First-principles data

DFT-r2SCAN predicts that Ba2Sb2Te5 [P2_12_12] has a computed electronic band gap of 0.47 eV. DFT-r2SCAN predicts that the (001) surface of NdMn2SnSi [I4mm] has a specific surface energy of 1.32 J/m². DFT-HSE06 predicts that CdTh5Se4 [Cmcm] has a computed electronic band gap of 0.00 eV. DFT-r2SCAN gives Ag4Ca3Si3 [P2_1/c] a V/N of 21.6 Å3/atom. DFT-r2SCAN gives AgKNO4Rb [Pca2_1] a total magnetic moment per atom of 0.00 Bohr magnetons per atom. DFT-r2SCAN predicts that RhOF [Pnma] has a G-modulus of 35 GPa and a modulus of elasticity of 91 GPa. r2SCAN+rVV10 predicts that LaGa2P3 [P3m1] has a D_calc of 4.55 g/cc, an energy relative to the most stable decomposition products of 82 meV atom⁻¹, a cohesion energy of 4.36 eV atom⁻¹ and a Fermi-level density of states of 0.07 per eV per atom. DFT-r2SCAN predicts that Mg2(CH2O2N)(BO3) [Ama2] has a V/N of 13.2 Å3/atom. DFT-HSE06 predicts that AlC2NSi2 [Cmc2_1] has a computed electronic band gap of 3.70 eV. DFT-r2SCAN predicts that AlNbZr [P6_3/mmc] has a D_calc of 6.23 g/cc, an energy relative to the most stable decomposition products of 37 meV atom⁻¹, a cohesion energy of 5.59 eV atom⁻¹ and a Fermi-level density of states of 0.41 per eV per atom. DFT-HSE06 gives Al6O16TaV3 [P-1] a computed E_g^dir of 3.04 eV, a D_calc of 4.48 g/cc and an energy relative to the most stable decomposition products of 10 meV atom⁻¹. r2SCAN+rVV10 predicts that MoAuGeP3 [R3m] has a compression modulus of 112 GPa.